Computed values

Cd$_2$HgSe$_3$ in Cc, #9 | HSE06 | average volume per atom: 29.2 Å³/atom
NbTa$_2$VC$_2$ in Pm, #6 | r2SCAN-L (remark: doubtful: it includes the strain energy of another functional's geometry) | formation energy from the elements: -0.58 eV/atom